Computed values

hexagonal GaTe (P63/mmc, #194), Cu at the Te position (Cu_Te), 1 out of 16
functional: rVV10
substitution energy: 2.30 eV